Co(0001) with adsorbed Co(C2H4) by rev-vdW-DF2 => shortest bond from adsorbate Co to surface Co 2.25 Å, longest Co-C bond length within the adsorbate 2.05 Å, C-H bond length within the adsorbate 1.09 Å, C-C bond length within the adsorbate 1.40 Å